Relaxed structures from a DFT study of these cases:
- an O vacancy with added 2 F near the interface of amorphous La2O3 on amorphous HfO2
- an O vacancy near the interface of amorphous La2O3 on amorphous HfO2

They can include metastable forms and reference structures, such as a clean host or a free molecule. Learned potentials proposed many of the starting structures, and made any amorphous part.

A periodic cell (F2Hf40La36O133), relaxed in r2SCAN:
211
Lattice="11 0 0 0 11 0 0 0 24.8596" pbc="T T T"
La 1.996 9.186 0.1
O 8.281 2.183 0.347
La 1.216 4.707 0.321
O 4.426 6.19 0.272
Hf 9.698 7.148 0.347
O 0.609 7.393 0.868
La 7.614 10.6 0.925
O 0.73 10.842 0.881
La 4.369 1.972 1.093
La 7.617 4.39 1.382
O 8.865 8.546 1.436
O 0.309 3.029 1.496
O 5.899 8.62 1.576
O 9.552 5.633 1.69
O 2.91 8.564 2.072
O 6.021 0.659 2.295
O 3.691 3.825 2.333
La 4.001 6.05 2.782
La 0.747 0.808 2.971
O 6.382 5.763 2.975
O 3.251 0.876 3.123
La 4.556 9.825 3.245
O 9.443 0.187 3.361
La 7.686 7.785 3.402
La 0.809 7.981 3.355
O 8.117 3.49 3.473
La 10.591 4.297 3.662
O 1.565 5.864 3.724
La 7.565 1.259 4.053
O 9.726 7.858 4.438
O 0.96 2.616 4.514
La 3.43 2.809 4.519
O 6.62 9.497 4.526
O 1.101 10.05 4.483
O 4.268 5.01 4.929
O 3.858 8.239 4.987
La 6.595 4.6 5.073
O 5.782 2.378 5.423
La 9.874 10.067 5.697
O 9.933 4.348 5.843
O 7.318 6.68 5.752
O 8.569 0.962 6.217
La 2.628 6.368 6.308
La 2.654 10.411 6.283
O 0.689 7.648 6.44
La 9.59 6.553 6.59
La 5.661 8.21 6.576
O 2.777 1.857 6.655
La 0.441 2.565 6.876
O 5.041 10.408 7.154
O 0.56 10.816 7.197
La 6.606 1.123 7.436
O 1.65 4.503 7.571
O 9.073 8.807 7.604
O 4.425 5.678 7.821
O 3.108 8.493 7.87
La 3.88 3.393 8.212
La 0.649 8.756 8.527
O 6.464 3.088 8.692
O 9.566 6.1 8.915
O 5.932 8.058 9.08
O 0.511 2.306 9.294
O 7.442 0.122 9.505
O 4.282 1.301 9.492
La 4.37 9.891 9.479
La 7.735 4.814 9.712
La 8.087 8.784 9.677
La 0.517 4.901 9.863
La 3.898 6.562 9.882
O 1.604 7.043 9.982
O 2.07 10.254 9.97
La 9.699 0.926 10.188
O 2.962 4.168 10.285
O 10.237 9.608 10.359
O 9.412 3.606 10.606
La 2.143 1.382 10.695
La 6.071 1.746 11.06
O 6.069 4.048 11.435
O 3.738 8.4 11.484
O 7.766 6.202 11.682
La 1.304 8.849 11.756
F 4.873 10.669 11.851
O 8.371 1.402 12.074
O 0.114 1.201 12.23
O 3.822 1.905 12.321
O 4.552 5.965 12.35
O 7.784 9.716 12.331
O 0.955 4.682 12.411
O 10.788 7.123 12.387
La 3.229 4.048 12.705
La 9.939 3.216 12.865
Hf 6.456 5.333 12.925
La 8.708 7.831 13.122
O 2.144 10.777 13.171
Hf 4.224 7.763 13.297
Hf 8.123 0.179 13.59
O 6.18 1.034 13.577
F 7.51 3.504 13.552
O 2.234 7.524 13.63
Hf 4.038 0.408 13.724
O 6.251 7.352 13.706
Hf 0.739 6.206 13.842
O 9.962 9.904 14.148
Hf 0.521 0.527 14.197
O 4.449 9.487 14.394
O 5.315 4.355 14.489
O 9.627 1.498 14.557
O 1.252 2.338 14.605
O 10.6 4.607 14.735
O 7.879 5.872 14.782
O 2.4 5.065 14.877
O 4.242 1.907 15.038
Hf 6.28 2.499 15.038
O 10.315 7.269 15.051
O 4.463 7.058 15.456
O 7.685 8.99 15.475
O 7.508 0.808 15.703
Hf 6.574 7.177 15.765
O 2.67 10.856 15.919
Hf 1.138 3.745 15.989
O 8.074 3.382 16.098
Hf 4.12 4.95 16.089
Hf 9.357 5.437 16.146
Hf 9.741 8.964 16.078
O 10.985 0.022 16.24
Hf 3.945 9.151 16.373
O 5.128 0.008 16.524
Hf 9.303 1.453 16.699
O 2.95 3.426 16.808
O 5.477 2.972 16.895
O 0.379 5.681 16.898
O 8.653 7.178 17.048
Hf 6.848 10.265 17.048
Hf 3.764 1.505 17.13
O 10.695 2.921 17.163
O 5.935 5.577 17.191
O 2.249 8.371 17.189
O 5.744 8.466 17.218
O 8.844 10.449 17.459
O 3.333 6.03 17.624
Hf 1.46 10.338 17.578
O 10.866 8.908 17.761
Hf 7.111 3.693 17.903
O 1.86 1.388 18.039
O 8.78 4.883 18.071
O 7.909 1.844 18.221
Hf 1.421 6.642 18.287
O 3.491 10.312 18.278
Hf 4.831 6.271 18.95
O 1.44 4.505 18.981
O 6.272 10.323 18.999
O 10.123 1.056 19.099
O 4.62 1.692 19.137
Hf 0.591 2.633 19.161
Hf 8.893 6.526 19.197
O 8.481 8.512 19.227
Hf 9.861 10.015 19.342
O 6.848 6.516 19.625
O 0.936 10.321 19.59
O 10.863 6.953 19.659
O 4.475 4.568 19.815
O 7.054 3.443 19.897
Hf 4.485 10.798 19.94
O 2.72 6.654 20.068
O 4.786 7.954 20.077
Hf 6.691 8.626 20.157
Hf 8.454 1.863 20.35
O 9.959 3.297 20.315
O 1.734 2.613 20.835
Hf 5.262 2.842 20.777
Hf 2.44 4.687 20.801
O 8.506 10.764 20.799
O 3.166 9.662 21.167
O 9.071 5.858 21.29
O 10.353 9.109 21.252
O 5.752 9.955 21.413
O 0.657 5.209 21.495
Hf 1.236 9.947 21.493
O 6.71 1.673 21.631
O 4.133 1.067 21.656
Hf 3.628 7.657 21.842
O 7.582 7.945 21.804
Hf 10.834 7.026 21.937
O 3.74 3.517 22.006
Hf 10.118 4.046 22.272
O 6.13 4.246 22.3
O 9.092 2.202 22.411
O 1.552 8.119 22.438
Hf 7.366 5.948 22.503
Hf 8.577 9.572 22.547
O 3.001 5.854 22.569
O 1.091 0.453 22.691
O 5.394 6.699 22.679
Hf 2.491 2.027 22.805
Hf 5.007 10.723 23.122
O 0.654 3.138 23.357
O 8.404 4.399 23.438
O 9.721 8.091 23.375
Hf 7.258 2.569 23.473
Hf 4.516 4.786 23.598
O 4.13 8.831 23.647
O 10.625 5.756 23.658
O 6.719 9.449 23.835
O 9.093 10.741 23.977
O 3.37 0.587 24.122
O 6.065 0.994 24.205
O 3.08 3.403 24.352
O 7.432 6.632 24.453
La 10.49 1.446 24.567
Hf 5.709 7.771 24.651
O 5.854 3.641 24.756

A periodic cell (F2Hf40La36O133), relaxed in r2SCAN:
211
Lattice="11 0 0 0 11 0 0 0 24.8596" pbc="T T T"
La 1.973 9.142 0.102
O 4.429 6.18 0.273
O 8.291 2.17 0.362
La 1.246 4.662 0.402
Hf 9.658 7.088 0.35
O 0.582 7.331 0.857
O 0.701 10.79 0.899
La 7.627 10.571 0.967
La 4.324 1.965 1.111
O 0.286 2.995 1.513
La 7.543 4.347 1.5
O 8.883 8.502 1.458
O 5.894 8.605 1.572
O 9.478 5.614 1.736
O 2.877 8.51 2.056
O 5.958 0.628 2.244
O 3.513 3.86 2.3
La 3.96 6.061 2.841
La 0.646 0.788 2.991
O 6.29 5.726 3.002
O 3.174 0.855 3.111
La 4.499 9.809 3.212
La 0.671 7.989 3.288
O 9.361 0.145 3.361
La 7.624 7.717 3.412
O 8.067 3.451 3.554
La 10.503 4.273 3.706
O 1.45 5.906 3.771
La 7.427 1.204 4.088
La 3.332 2.811 4.503
O 9.659 7.869 4.467
O 6.561 9.483 4.464
O 1.017 10.023 4.492
O 0.844 2.571 4.569
O 3.851 8.165 4.915
O 4.154 4.95 5.011
O 5.631 2.28 5.264
La 6.49 4.526 5.302
O 7.236 6.719 5.737
La 9.786 10.066 5.713
O 9.885 4.365 5.878
O 8.41 0.914 6.246
La 2.59 10.576 6.237
La 2.491 6.483 6.267
La 5.618 8.297 6.501
La 9.494 6.568 6.632
O 0.544 7.689 6.551
O 2.669 1.989 6.735
La 0.328 2.664 6.95
O 5.042 10.553 7.081
O 0.468 10.931 7.209
La 6.586 1.346 7.566
O 6.263 3.806 7.704
O 1.53 4.585 7.662
O 9.006 8.82 7.68
O 4.144 5.952 7.81
O 2.97 8.819 7.751
La 3.814 3.596 8.116
La 0.588 8.906 8.534
O 9.506 5.906 8.896
O 5.796 8.052 8.997
La 4.407 10.039 9.32
O 0.312 2.428 9.448
O 4.407 1.502 9.464
O 7.881 2.295 9.502
La 7.648 4.589 9.505
La 7.926 8.703 9.727
O 6.859 10.753 9.657
La 0.565 5.085 9.921
La 3.969 6.69 9.918
O 1.686 7.206 10.008
O 2.049 10.401 10.02
La 9.641 0.891 10.214
O 2.97 4.208 10.319
O 10.161 9.543 10.438
La 2.147 1.53 10.602
F 9.53 4.037 10.989
La 6.181 1.608 11.171
O 6.049 3.982 11.367
O 7.667 6.283 11.526
O 3.961 8.658 11.545
La 1.334 8.928 11.762
O 8.455 1.324 12.201
O 0.22 1.167 12.282
O 3.852 1.611 12.346
O 4.579 5.977 12.325
O 10.869 7.047 12.334
O 7.722 9.671 12.419
O 1.088 4.617 12.459
La 3.353 3.963 12.678
Hf 6.503 5.329 12.817
La 10.1 3.106 13.03
La 8.783 7.787 13.043
Hf 4.303 7.791 13.291
O 2.153 10.632 13.339
F 7.542 3.474 13.495
O 6.132 0.929 13.643
O 2.313 7.504 13.556
Hf 8.145 0.084 13.7
O 6.309 7.327 13.694
Hf 0.838 6.179 13.809
Hf 3.957 0.418 14.002
O 9.99 9.875 14.154
Hf 0.564 0.46 14.261
O 4.523 9.489 14.43
O 5.392 4.377 14.46
O 9.673 1.442 14.646
O 1.276 2.305 14.657
O 7.968 5.881 14.728
O 10.685 4.6 14.752
O 2.488 5.029 14.863
Hf 6.331 2.512 15.039
O 10.39 7.256 15.02
O 4.237 2.051 15.079
O 4.522 7.074 15.462
O 7.722 9.03 15.452
O 7.543 0.84 15.739
Hf 6.645 7.18 15.734
O 2.746 10.916 15.917
Hf 1.209 3.75 16.025
O 8.121 3.41 16.086
Hf 4.189 4.946 16.077
Hf 9.411 5.442 16.125
Hf 9.779 8.909 16.088
O 0.047 10.975 16.277
Hf 4.012 9.123 16.399
O 5.162 0.049 16.48
Hf 9.36 1.437 16.76
O 5.543 2.998 16.894
O 3.004 3.46 16.882
O 0.434 5.678 16.895
O 8.686 7.189 17.002
Hf 6.881 10.291 17.054
Hf 3.812 1.545 17.19
O 10.748 2.918 17.174
O 5.994 5.589 17.182
O 2.289 8.382 17.166
O 5.809 8.479 17.209
O 8.879 10.427 17.461
O 3.382 6.045 17.607
Hf 1.512 10.325 17.603
O 10.91 8.876 17.776
Hf 7.17 3.716 17.91
O 1.909 1.384 18.061
O 8.842 4.901 18.063
O 7.937 1.853 18.231
Hf 1.46 6.637 18.295
O 3.551 10.303 18.272
Hf 4.867 6.26 18.95
O 1.464 4.506 18.986
O 6.305 10.33 18.998
O 10.152 1.047 19.063
O 4.665 1.692 19.147
Hf 0.617 2.634 19.176
Hf 8.937 6.512 19.23
O 8.517 8.493 19.222
Hf 9.89 10.001 19.346
O 6.881 6.505 19.621
O 0.965 10.315 19.593
O 10.903 6.939 19.667
O 4.503 4.559 19.814
O 7.09 3.455 19.904
Hf 4.519 10.793 19.961
O 2.756 6.647 20.06
O 4.819 7.951 20.066
Hf 6.723 8.619 20.151
O 9.988 3.278 20.328
Hf 8.475 1.858 20.372
O 1.758 2.606 20.841
Hf 5.299 2.851 20.797
Hf 2.468 4.685 20.811
O 8.541 10.755 20.798
O 3.189 9.651 21.157
O 9.095 5.855 21.287
O 10.378 9.095 21.258
O 5.782 9.95 21.417
O 0.68 5.193 21.502
Hf 1.259 9.93 21.501
O 6.744 1.675 21.634
O 4.163 1.058 21.659
Hf 3.66 7.651 21.845
O 7.602 7.936 21.797
O 3.759 3.506 22.009
Hf 10.859 7.008 21.965
Hf 10.149 4.03 22.299
O 6.138 4.242 22.313
O 9.118 2.185 22.427
O 1.578 8.106 22.443
Hf 7.381 5.937 22.504
O 3.028 5.849 22.556
Hf 8.59 9.557 22.563
O 1.107 0.437 22.692
O 5.413 6.697 22.674
Hf 2.504 2.02 22.809
Hf 5.025 10.712 23.138
O 0.675 3.115 23.376
O 8.418 4.391 23.422
O 9.729 8.073 23.385
Hf 7.278 2.562 23.508
Hf 4.525 4.777 23.616
O 4.135 8.821 23.648
O 10.639 5.728 23.663
O 6.731 9.434 23.84
O 9.091 10.725 23.996
O 3.379 0.584 24.126
O 6.076 0.988 24.203
O 3.089 3.394 24.346
O 7.44 6.623 24.449
La 10.496 1.422 24.574
Hf 5.71 7.755 24.656
O 5.852 3.625 24.773

A periodic cell (F2Hf40La36O133), relaxed in r2SCAN:
211
Lattice="11 0 0 0 11 0 0 0 24.8596" pbc="T T T"
La 1.975 9.171 0.086
La 1.246 4.717 0.301
O 4.436 6.163 0.297
Hf 9.681 7.124 0.349
O 8.279 2.177 0.369
O 0.601 7.353 0.877
La 7.619 10.556 0.91
O 0.713 10.835 0.855
La 4.377 1.943 1.093
O 8.872 8.536 1.436
O 0.316 3.053 1.491
La 7.584 4.359 1.458
O 5.913 8.559 1.588
O 9.482 5.66 1.748
O 2.902 8.566 2.05
O 6.014 0.593 2.257
O 3.744 3.803 2.365
La 0.764 0.787 2.949
La 4.06 6.01 2.852
O 6.384 5.701 3.048
O 3.251 0.836 3.098
La 4.57 9.789 3.22
La 0.826 7.955 3.337
O 9.498 0.142 3.385
La 7.707 7.695 3.389
O 8.164 3.455 3.528
La 10.596 4.281 3.654
O 1.594 5.851 3.765
La 7.58 1.219 3.993
O 9.743 7.839 4.443
O 0.963 2.584 4.503
La 3.455 2.766 4.511
O 6.631 9.415 4.505
O 1.125 10.024 4.463
O 3.894 8.143 4.941
O 4.296 4.914 5.06
O 5.759 2.22 5.247
La 6.63 4.467 5.292
La 9.886 10.064 5.67
O 7.338 6.633 5.787
O 9.975 4.361 5.861
O 8.53 0.936 6.186
La 2.661 10.436 6.231
La 2.622 6.383 6.301
O 0.694 7.673 6.45
La 5.707 8.206 6.509
La 9.611 6.572 6.576
O 2.804 1.897 6.721
La 0.436 2.591 6.847
O 5.07 10.422 7.097
O 0.594 10.812 7.182
La 6.582 1.186 7.386
O 1.643 4.525 7.609
O 9.048 8.832 7.588
O 3.096 8.618 7.814
O 6.511 3.515 7.865
O 4.324 5.794 7.886
La 3.919 3.485 8.17
La 0.665 8.772 8.52
O 9.621 6.22 8.943
O 5.943 8.077 9.053
O 0.375 2.304 9.212
O 4.449 1.347 9.446
La 4.407 9.888 9.355
O 7.37 0.209 9.521
La 7.741 4.846 9.512
La 8.109 8.776 9.661
La 0.511 4.921 9.832
La 3.954 6.559 9.967
O 1.694 7.042 10.006
O 2.128 10.218 9.956
La 9.609 0.958 10.175
O 2.854 3.932 10.331
O 10.24 9.654 10.331
La 2.099 1.394 10.443
O 9.318 3.57 10.53
O 6.055 4.104 10.952
La 5.984 1.718 11.211
O 3.933 8.512 11.531
O 7.65 6.145 11.638
La 1.284 8.866 11.757
O 8.264 1.369 12.108
O 0.123 1.239 12.154
O 3.663 1.386 12.268
O 7.677 9.641 12.305
O 0.861 4.664 12.356
O 4.349 5.785 12.37
O 10.734 7.129 12.36
La 2.965 3.749 12.737
Hf 6.277 5.181 12.73
La 9.87 3.23 12.812
F 5.309 3.178 13.075
La 8.613 7.735 13.134
Hf 4.194 7.678 13.311
O 1.974 10.549 13.368
F 7.553 3.595 13.481
O 2.201 7.476 13.542
Hf 8.023 0.097 13.592
O 6.013 0.792 13.591
O 6.18 7.176 13.65
Hf 0.704 6.201 13.799
Hf 3.838 0.342 14.004
Hf 0.39 0.515 14.14
O 9.826 9.912 14.137
O 4.389 9.411 14.396
O 9.559 1.525 14.509
O 1.293 2.306 14.514
O 10.61 4.581 14.716
O 5.616 4.708 14.809
O 2.414 4.989 14.812
O 8.021 5.978 14.876
O 4.164 2.036 15.042
Hf 6.223 2.542 14.976
O 10.395 7.289 15.037
O 4.362 7.055 15.469
O 7.647 8.868 15.492
O 7.449 0.809 15.656
Hf 6.471 6.996 15.716
Hf 1.13 3.689 15.947
O 2.716 10.905 15.92
O 8.055 3.342 16.071
Hf 4.078 4.949 16.108
Hf 9.72 8.922 16.082
O 10.989 0.06 16.197
Hf 9.439 5.452 16.183
Hf 3.935 9.081 16.402
O 5.108 10.987 16.445
Hf 9.251 1.462 16.646
O 5.48 2.931 16.873
O 2.912 3.428 16.854
O 0.472 5.637 16.867
Hf 6.822 10.209 16.992
O 10.687 2.908 17.139
O 8.877 7.196 17.14
Hf 3.778 1.515 17.171
O 2.213 8.375 17.191
O 5.725 8.395 17.184
O 5.925 5.569 17.294
O 8.808 10.462 17.414
Hf 1.448 10.364 17.562
O 3.357 6.046 17.654
O 10.852 8.989 17.756
Hf 7.11 3.68 17.878
O 1.861 1.39 18.049
O 8.765 4.882 18.069
O 7.929 1.849 18.219
Hf 1.438 6.602 18.312
O 3.493 10.307 18.264
O 6.246 10.283 18.949
O 1.43 4.519 19.015
Hf 4.85 6.255 18.998
O 10.13 1.06 19.134
O 4.628 1.677 19.139
Hf 0.581 2.64 19.165
Hf 8.906 6.534 19.199
O 8.482 8.52 19.242
Hf 9.857 10.029 19.332
O 0.948 10.323 19.58
O 6.864 6.52 19.682
O 10.877 6.961 19.656
O 4.455 4.551 19.846
O 7.035 3.435 19.879
Hf 4.484 10.779 19.938
O 2.729 6.643 20.098
O 4.791 7.961 20.096
Hf 6.7 8.632 20.17
Hf 8.451 1.87 20.349
O 9.951 3.316 20.313
O 1.73 2.61 20.834
Hf 5.264 2.834 20.792
Hf 2.439 4.677 20.834
O 8.485 10.765 20.791
O 10.35 9.119 21.245
O 3.173 9.655 21.176
O 9.085 5.868 21.308
O 5.769 9.979 21.406
O 0.656 5.218 21.513
Hf 1.238 9.948 21.481
O 6.721 1.681 21.638
O 4.133 1.059 21.652
O 7.584 7.954 21.828
Hf 10.829 7.03 21.948
Hf 3.619 7.644 21.855
O 3.739 3.502 22.029
Hf 10.117 4.049 22.275
O 6.127 4.236 22.307
O 9.104 2.201 22.414
O 1.551 8.12 22.436
Hf 7.364 5.944 22.494
Hf 8.59 9.577 22.538
O 2.99 5.841 22.608
O 1.086 0.449 22.683
O 5.386 6.683 22.683
Hf 2.491 2.011 22.812
Hf 5.006 10.71 23.125
O 0.666 3.14 23.354
O 8.402 4.396 23.429
O 9.743 8.111 23.391
Hf 7.265 2.566 23.487
Hf 4.523 4.769 23.616
O 10.617 5.752 23.673
O 4.123 8.816 23.652
O 6.704 9.44 23.843
O 9.077 10.762 23.963
O 3.365 0.57 24.12
O 6.06 0.99 24.196
O 3.089 3.383 24.372
O 7.435 6.63 24.445
La 10.484 1.458 24.565
Hf 5.701 7.747 24.652
O 5.862 3.629 24.768

A periodic cell (F2Hf40La36O133, charge +3, net moment 1 μB), relaxed in r2SCAN:
211
Lattice="11 0 0 0 11 0 0 0 24.8596" pbc="T T T"
La 1.969 9.294 0.026
La 1.167 4.865 0.318
O 4.388 6.198 0.293
Hf 9.603 7.168 0.258
O 8.239 2.212 0.384
O 0.537 7.485 0.689
La 7.598 10.594 0.917
O 0.694 10.899 0.931
La 4.406 1.971 1.115
La 7.537 4.414 1.379
O 8.915 8.567 1.458
O 0.245 3.075 1.579
O 9.503 5.66 1.638
O 5.91 8.622 1.553
O 2.85 8.594 2.025
O 6.016 0.638 2.332
O 4.114 3.703 2.552
La 3.942 6.016 2.74
O 1.446 5.684 2.907
O 6.323 5.792 2.947
La 0.748 0.779 3.02
La 0.681 7.931 3.071
La 4.558 9.786 3.199
O 3.209 0.808 3.3
La 7.692 7.725 3.326
O 9.424 0.205 3.409
La 10.595 4.232 3.456
O 8.147 3.57 3.553
La 7.551 1.304 4.046
O 9.751 7.704 4.427
O 0.998 9.896 4.409
O 6.718 9.495 4.507
O 0.879 2.659 4.601
La 3.393 2.767 4.612
La 6.415 4.618 5.03
O 4.051 5.085 5.001
O 3.925 8.284 5.016
O 5.761 2.394 5.566
O 7.281 6.635 5.619
La 9.79 9.987 5.578
La 2.655 10.258 6.128
O 8.58 0.913 6.202
O 9.659 4.04 6.233
La 5.892 8.337 6.488
La 2.728 6.378 6.553
La 9.422 6.624 6.642
O 0.618 7.406 6.629
O 2.724 1.669 6.709
La 0.471 2.191 7.013
O 8.596 4.069 7.046
O 5.08 10.435 7.14
O 0.517 10.67 7.128
La 6.674 1.052 7.434
O 8.557 8.757 7.366
O 1.619 4.335 7.668
O 3.052 8.535 7.813
O 4.383 5.479 8.016
La 3.717 3.248 8.316
La 0.691 8.709 8.569
F 6.375 3.069 8.78
O 9.39 6.449 9.016
O 5.886 8.007 9.091
O 0.51 2.133 9.366
La 4.33 9.85 9.375
O 7.416 0.192 9.554
O 4.329 1.218 9.622
La 8.067 8.644 9.648
La 7.841 4.856 9.765
La 0.646 4.839 9.953
La 4.076 6.487 10.046
O 1.775 6.966 10.009
O 2.073 10.176 10.012
La 9.648 0.811 10.304
O 10.201 9.535 10.306
O 2.891 3.95 10.424
O 9.483 3.673 10.628
La 2.105 1.268 10.857
La 6.06 1.699 11.217
O 6.085 4.023 11.403
O 3.919 8.52 11.566
O 7.693 6.219 11.658
La 1.348 8.783 11.802
O 8.315 1.39 12.167
O 0.065 1.147 12.284
O 7.751 9.71 12.34
O 3.881 1.623 12.407
O 4.496 5.884 12.421
O 10.806 7.073 12.386
O 0.991 4.627 12.463
La 9.927 3.176 12.926
La 3.212 3.878 12.855
Hf 6.435 5.3 12.957
La 8.71 7.813 13.109
O 2.093 10.723 13.207
Hf 4.238 7.722 13.363
F 7.444 3.438 13.559
O 2.234 7.492 13.63
Hf 8.088 0.124 13.673
O 6.067 0.897 13.653
O 6.247 7.313 13.72
Hf 0.739 6.169 13.873
Hf 3.901 0.386 14.063
O 9.917 9.883 14.18
Hf 0.485 0.49 14.266
O 4.427 9.449 14.433
O 5.314 4.353 14.516
O 9.611 1.475 14.604
O 1.261 2.321 14.604
O 10.589 4.576 14.749
O 7.87 5.843 14.758
O 2.403 5.031 14.902
O 10.29 7.246 15.047
O 4.146 2.065 15.089
Hf 6.245 2.476 15.089
O 4.459 7.053 15.498
O 7.635 9.021 15.454
O 7.488 0.839 15.726
Hf 6.587 7.174 15.791
O 2.63 10.881 15.857
Hf 1.123 3.725 16.023
O 8.04 3.397 16.115
Hf 4.119 4.929 16.142
Hf 9.334 5.409 16.148
Hf 9.688 8.924 16.1
O 10.962 0.024 16.279
O 5.075 0.06 16.408
Hf 3.925 9.1 16.415
Hf 9.279 1.456 16.757
O 5.451 2.998 16.927
O 2.912 3.459 16.907
O 0.365 5.67 16.889
O 8.581 7.17 17.009
Hf 6.793 10.307 17.045
Hf 3.733 1.55 17.211
O 10.662 2.937 17.179
O 5.919 5.582 17.225
O 2.213 8.377 17.198
O 5.731 8.489 17.227
O 8.791 10.435 17.448
O 3.315 6.045 17.641
Hf 1.428 10.337 17.587
O 10.828 8.903 17.768
Hf 7.09 3.718 17.935
O 1.823 1.395 18.036
O 8.766 4.894 18.086
O 7.845 1.846 18.235
O 3.482 10.35 18.229
Hf 1.389 6.613 18.305
O 1.393 4.513 19.007
Hf 4.795 6.258 18.99
O 6.21 10.354 18.98
O 10.067 1.069 19.051
O 4.576 1.706 19.156
Hf 0.552 2.638 19.188
Hf 8.851 6.527 19.223
O 8.438 8.509 19.209
Hf 9.815 10.023 19.326
O 0.893 10.362 19.574
O 6.806 6.507 19.655
O 10.826 6.957 19.662
O 7.011 3.445 19.923
O 4.418 4.557 19.851
Hf 4.432 10.805 19.956
O 2.686 6.647 20.09
O 4.741 7.968 20.07
Hf 6.645 8.642 20.136
O 9.919 3.285 20.329
Hf 8.402 1.867 20.36
Hf 5.215 2.849 20.816
Hf 2.395 4.684 20.836
O 8.453 10.777 20.772
O 1.691 2.61 20.862
O 3.109 9.662 21.133
O 10.312 9.137 21.227
O 9.025 5.866 21.278
O 5.713 9.977 21.4
O 0.607 5.214 21.497
Hf 1.185 9.974 21.482
O 4.085 1.073 21.666
O 6.664 1.67 21.661
Hf 3.571 7.667 21.837
O 7.519 7.968 21.788
Hf 10.796 7.044 21.909
O 3.688 3.514 22.061
Hf 10.08 4.052 22.283
O 6.079 4.253 22.305
O 9.052 2.208 22.431
O 1.503 8.148 22.426
Hf 7.313 5.96 22.475
Hf 8.518 9.603 22.526
O 2.942 5.867 22.6
O 1.07 0.438 22.744
O 5.34 6.706 22.684
Hf 2.434 2.045 22.861
Hf 4.99 10.756 23.12
O 9.636 8.093 23.308
O 0.614 3.149 23.38
O 8.352 4.42 23.433
Hf 7.228 2.586 23.48
Hf 4.465 4.794 23.614
O 10.568 5.771 23.639
O 4.098 8.863 23.629
O 6.691 9.468 23.826
O 9.079 10.744 23.974
O 3.351 0.603 24.144
O 6.047 1.004 24.237
O 3.034 3.449 24.444
O 7.394 6.659 24.441
La 10.438 1.479 24.597
Hf 5.659 7.787 24.623
O 5.82 3.65 24.754
